DFT results

With r2SCAN, we obtain for Ga1 Ir2 La2 (space group No. 71) an atomic volume of 22.2 Å^3/atom.
Calculations on Co3 Cr1 Mg2 S8 (space group No. 166) with r2SCAN yield a m$_e$* in the ab plane of 0.79 mₑ and a m$_e$*[001] of 0.91 mₑ.
Calculations on Mo1 Nb1 Si1 (space group No. 189) with r2SCAN yield a lightness (L*) of 81, an a* of 0.00, a colour coordinate b* of 2 and a CIELAB chroma of 2.
With HSE06, we obtain for Cu1 Li4 O6 Ta1 (space group No. 5) a theoretical lowest direct bandgap of 2.98 eV and a theoretical band-gap energy (incl. SOC) of 2.93 eV.
Calculations on Cl7 S1 Ta3 (space group No. 8) with r²SCAN+rVV10 yield a hole density-of-states effective mass of 14 mₑ, an effective density of states in the valence band at 300 K of 1.4e+21 cm⁻³ and a valence-band separation E$_{v1}$ − E$_{v2}$ of 0.04 eV.
With r2SCAN, we obtain for Ag2SiP2 (space group I-42d) a K$_0$ of 94 GPa.
Calculations on CaY2Se3 (space group Immm) with r2SCAN yield an E$_f$ of -2.10 eV atom⁻¹.
Calculations on Ba1 Ge1 O4 Sr1 (space group No. 19) with r2SCAN yield a 11 component of the elastic stiffness tensor in Voigt notation of 142 GPa, a 12 component of the elastic stiffness tensor in Voigt notation of 39.8 GPa, a 13 component of the elastic stiffness tensor in Voigt notation of 47.4 GPa, a 22 component of the elastic stiffness tensor in Voigt notation of 152 GPa, a 23 component of the elastic stiffness tensor in Voigt notation of 49.1 GPa and a 33 component of the elastic stiffness tensor in Voigt notation of 148 GPa.